Calculated properties

hydroxylated (-111) surface of monoclinic HfO2 with 2.3 terminal and 2.3 bridging OH groups per nm², C atom (in C9H21HfO3; bonded to H, O and 2 C; one of 3 alike) of the adsorbed product of the step O-H* + Hf(OiPr)4 → O-Hf(OiPr)3* + iPrOH, surface coverage 0.76 nm⁻²
functional: r2SCAN ΔSCF on r2SCAN+rVV10 geometries
remark: not checked against measurements; the product may have lower forms
core-level C 1s binding-energy shift (relative to C bonded to H, O and 2 C in gaseous Hf(OiPr)4): 0.05 eV